Calculated properties

When interstitial C in diamond-cubic Ge in Fd-3m (at the measured lattice, charge +1, C2v symmetry, local vibrational mode: the 2nd highest of 2) is calculated with DFT-r2SCAN, the fraction of the mode's kinetic energy localized on the defect's C atom is 0.92, the kinetic energy fraction of the mode localized on the larger contributor of the 2 Ge neighbors at 1.94 Å from the defect C is 0.04, the kinetic energy fraction of the mode localized on the smaller contributor of the 2 Ge neighbors at 1.94 Å from the defect C is 0.04 and the angle between ⟨110⟩ and the displacement of the defect C atom is 0 °. When O on N's site next to a vacancy of Ga in wurtzite GaN in P63mc (charge -2, Cs symmetry, local vibrational mode: the only one, in a phonon gap) is calculated with DFT-r2SCAN, the fraction of the mode's kinetic energy localized on the defect's O atom is 0.39, the kinetic energy fraction of the mode localized on the larger contributor of the 2 Ga neighbors at 1.90 Å from the defect O is 0.14, the squared amplitude of the normalized mass-weighted eigenvector on a Ga atom 1.91 Å from the defect O is 0.14, the kinetic energy fraction of the mode localized on the smaller contributor of the 2 Ga neighbors at 1.90 Å from the defect O is 0.14 and the angle between the c axis and the displacement of the defect O atom is 68 °.